Calculated properties

With PBEsol on r²SCAN geometries, we obtain for shear displacement of 1/2[11-1] across the (112) slip plane in IrAl (Pm-3m) (remark: not checked against measurements; the energy rises all the way to the end) a γ_us (normal relaxation only) of 1580 mJ/m².
With LDA on r²SCAN geometries, we obtain for shear displacement of 1/2[1-10] across the (111) slip plane in SiC (silicon carbide) (F-43m) (in the shuffle set, with 10×10²⁰ free electrons per cm³) (remark: not checked against measurements) an unstable stacking fault energy γ_usf with in-plane relaxation also allowed of 3433 mJ/m².
With PBEsol on r²SCAN geometries, we obtain for shear displacement of 1/3[-12-10] across the (10-10) slip plane in InN (indium(III) nitride) (P63mc) (between atomic planes 2.08 Å apart, under 3% tensile strain along the plane's normal, counting the work against that constant stress) (remark: not checked against measurements) a γ_us (normal relaxation only) of 1349 mJ/m².
Calculations on shear displacement of 1/3[-12-10] across the (10-10) slip plane in ZnS (zinc sulphide) (P63mc) (between atomic planes 1.10 Å apart, between its closer planes) with HSE06 on r²SCAN geometries (remark: not checked against measurements) yield an unstable stacking fault energy γ_usf with in-plane relaxation also allowed of 1043 mJ/m².
Calculations on shear displacement of 1/2[1-10] across the (111) slip plane in GaSb (gallium antimonide) (F-43m) (in the shuffle set, under 2% tensile biaxial strain in the plane) with PBEsol on r²SCAN geometries (remark: not checked against measurements) yield a γ_us (normal relaxation only) of 903 mJ/m².
Calculations on shear displacement of 1/2[1-10] across the (110) slip plane in TaC (tantalum monocarbide) (Fm-3m) with r2SCAN meta-GGA (remark: not checked against measurements) yield a γ_us (normal relaxation only) of 1594 mJ/m², a position of the unstable stacking fault as a fraction of the slip vector (normal relaxation only) of 0.5 and an ideal shear strength (atoms relaxed only normal to the slip plane) of 25.85 GPa.
With LDA on r²SCAN geometries, we obtain for shear displacement of 1/6[11-2] across the (111) slip plane in Ag (elemental silver) (Fm-3m) (remark: not checked against measurements) a γ_us (normal relaxation only) of 131 mJ/m² and a γ-surface energy at the full slip vector, atoms relaxed only perpendicular to the slip plane of 29.3 mJ/m².
Calculations on shear displacement of 1/2[1-11] across the (110) slip plane in RuAl (ruthenium aluminide) (Pm-3m) (under 3% compressive strain along the plane's normal, counting the work against that constant stress) with PBEsol on r²SCAN geometries (remark: not checked against measurements) yield an unstable stacking fault energy γ_usf with in-plane relaxation also allowed of 1206 mJ/m².
Calculations on [10-1](010) slip in HfSi2 (hafnium disilicide) (Cmcm) (between atomic planes 1.55 Å apart, axes c < a < b) with PBEsol on r²SCAN geometries (remark: not checked against measurements) yield a γ_us (normal relaxation only) of 1543 mJ/m².
With r2SCAN meta-GGA, we obtain for shear displacement of 1/2[110] across the (001) slip plane in PbTe (lead(II) telluride) (Fm-3m) (between atomic planes 3.27 Å apart) (remark: not checked against measurements) a γ_us (normal relaxation only) of 296 mJ/m², a position of the unstable stacking fault as a fraction of the slip vector (normal relaxation only) of 0.5 and an ideal shear strength (atoms relaxed only normal to the slip plane) of 3.24 GPa.
Calculations on slip by [100] on (010) in NiSi (Pnma) (between atomic planes 1.67 Å apart, axes b < a < c) with RPBE on r²SCAN geometries (remark: not checked against measurements) yield a γ_us (normal relaxation only) of 1579 mJ/m².
Calculations on shear displacement of 1/2[1-11] across the (110) slip plane in V (vanadium) (Im-3m) (under 3% tensile strain along the plane's normal, counting the work against that constant stress) with PBEsol on r²SCAN geometries (remark: not checked against measurements) yield a γ_us (normal relaxation only) of 670 mJ/m².
With PBEsol on r²SCAN geometries, we obtain for shear displacement of 1/3[2-1-10] across the (01-10) slip plane in V2AlC (vanadium aluminum carbide) (P63/mmc) (between atomic planes 0.83 Å apart) (remark: not checked against measurements) an unstable stacking fault energy γ_usf with in-plane relaxation also allowed of 2845 mJ/m².
With RPBE on r²SCAN geometries, we obtain for slip by [001] on (100) in RuTi (Pm-3m) (remark: not checked against measurements) a γ_us (normal relaxation only) of 2317 mJ/m².
With HSE06 on r²SCAN geometries, we obtain for shear displacement of 1/3[1-100] across the (0001) slip plane in GaN (gallium(III) nitride) (P63mc) (in the glide set, under 2% tensile biaxial strain in the plane) (remark: not checked against measurements) a γ_us (normal relaxation only) of 1735 mJ/m² and a γ-surface energy at the full slip vector, atoms relaxed only perpendicular to the slip plane of 84.8 mJ/m².
With r2SCAN meta-GGA, we obtain for shear displacement of 1/2[1-10] across the (111) slip plane in AlAs (aluminum arsenide) (F-43m) (in the shuffle set, with 2×10²⁰ free electrons per cm³) (remark: not checked against measurements) a γ_us (normal relaxation only) of 1220 mJ/m², a position of the unstable stacking fault as a fraction of the slip vector (normal relaxation only) of 0.5 and an ideal shear strength (atoms relaxed only normal to the slip plane) of 10.03 GPa.
With LDA on r²SCAN geometries, we obtain for [100](001) slip in TiO2 (titania) (P42/mnm) (between atomic planes 1.48 Å apart) (remark: not checked against measurements; the crystal is soft or unstable, so it depends on the cell's height; the crystal came apart on this path, so it's no barrier to slip) a γ_us (normal relaxation only) of 3736 mJ/m².
Calculations on shear displacement of 1/3[-1-123] across the (11-22) slip plane in ZnO (zinc(II) oxide) (P63mc) (between atomic planes 1.04 Å apart) with PBEsol on r²SCAN geometries (remark: not checked against measurements) yield a γ_us (normal relaxation only) of 1601 mJ/m².
Calculations on shear displacement of 1/6[11-2] across the (111) slip plane in Al (aluminum) (Fm-3m) (under 2% compressive biaxial strain in the plane) with RPBE on r²SCAN geometries (remark: not checked against measurements) yield a γ_us (normal relaxation only) of 152 mJ/m² and a γ-surface energy at the full slip vector, atoms relaxed only perpendicular to the slip plane of 117 mJ/m².
With HSE06 on r²SCAN geometries, we obtain for shear displacement of 1/2[110] across the (001) slip plane in MgO (magnesia) (Fm-3m) (between atomic planes 2.10 Å apart) (remark: not checked against measurements) a γ_us (normal relaxation only) of 1963 mJ/m².
With r2SCAN meta-GGA, we obtain for [001](100) slip in NiGa (Pm-3m) (remark: not checked against measurements) a γ_us (normal relaxation only) of 804 mJ/m², a position of the unstable stacking fault as a fraction of the slip vector (normal relaxation only) of 0.5 and an ideal shear strength (atoms relaxed only normal to the slip plane) of 10.82 GPa.
Calculations on shear displacement of 1/2[1-10] across the (111) slip plane in C (carbon) (Fd-3m) (in the glide set) with HSE06 on r²SCAN geometries (remark: not checked against measurements) yield an unstable stacking fault energy γ_usf with in-plane relaxation also allowed of 6283 mJ/m².
Calculations on slip by 1/2[1-10] on (111) in GaAs (F-43m) (in the glide set) with HSE06 on r²SCAN geometries (remark: not checked against measurements) yield a γ_us (normal relaxation only) of 3698 mJ/m².
With PBEsol on r²SCAN geometries, we obtain for slip by 1/2[1-10] on (111) in AlSb (F-43m) (in the shuffle set) (remark: not checked against measurements) a γ_us (normal relaxation only) of 817 mJ/m².
Calculations on shear displacement of 1/2[1-11] across the (110) slip plane in Nb (niobium metal) (Im-3m) (under 3% tensile strain along the plane's normal, counting the work against that constant stress) with r2SCAN meta-GGA (remark: not checked against measurements) yield a γ_us (normal relaxation only) of 585 mJ/m², a position of the unstable stacking fault as a fraction of the slip vector (normal relaxation only) of 0.5 and an ideal shear strength (atoms relaxed only normal to the slip plane) of 6.83 GPa.
Calculations on [100](001) slip in CoSi2 (cobalt disilicide) (Fm-3m) (between atomic planes 1.37 Å apart, under 3% tensile strain along the plane's normal, counting the work against that constant stress) with PBEsol on r²SCAN geometries (remark: not checked against measurements) yield a γ_us (normal relaxation only) of 1742 mJ/m².
Calculations on shear displacement of 1/6[11-2] across the (111) slip plane in Ni3Si (trinickel silicide) (Pm-3m) (between atomic planes 2.00 Å apart) with r2SCAN meta-GGA (remark: not checked against measurements; the energy rises all the way to the end) yield a γ_us (normal relaxation only) of 709 mJ/m² and a position of the unstable stacking fault as a fraction of the slip vector (normal relaxation only) of 1.
Calculations on slip by 1/3[-12-10] on (10-10) in InAs (P63mc) (between atomic planes 1.24 Å apart, between its closer planes) with PBEsol on r²SCAN geometries (remark: not checked against measurements) yield an unstable stacking fault energy γ_usf with in-plane relaxation also allowed of 1362 mJ/m².
Calculations on shear displacement of 1/2[1-10] across the (110) slip plane in AlP (aluminium phosphide) (F-43m) with HSE06 on r²SCAN geometries (remark: not checked against measurements) yield an unstable stacking fault energy γ_usf with in-plane relaxation also allowed of 1715 mJ/m².
With LDA on r²SCAN geometries, we obtain for shear displacement of 1/3[-12-10] across the (10-10) slip plane in CdS (cadmium sulphide) (P63mc) (between atomic planes 2.32 Å apart, under 3% compressive strain along the plane's normal, counting the work against that constant stress) (remark: not checked against measurements) a γ_us (normal relaxation only) of 581 mJ/m².
Calculations on shear displacement of 1/6[11-2] across the (111) slip plane in Ir (iridium) (Fm-3m) (beside an intrinsic fault, as in twinning) with RPBE on r²SCAN geometries (remark: not checked against measurements) yield an unstable stacking fault energy γ_usf relative to the perfect crystal, relaxed only along the fault normal of 859 mJ/m² and a generalized stacking fault energy (GSFE) at the end of the slip path, referenced to the perfect crystal, relaxed only normal to the fault plane of 336 mJ/m².
Calculations on shear displacement of 1/3[11-20] across the (0001) slip plane in TiSi2 (titanium disilicide) (P6222) (between atomic planes 2.19 Å apart) with LDA on r²SCAN geometries (remark: not checked against measurements) yield an unstable stacking fault energy γ_usf with in-plane relaxation also allowed of 1307 mJ/m².